Hf2Ti4SiGeO16 (space group Immm)
functional: HSE06
remark: doubtful: it includes the strain energy of another functional's geometry
energy of mixing from HfTi2GeO8 and HfTi2SiO8 in the Cmmm structure: 1.897 meV/atom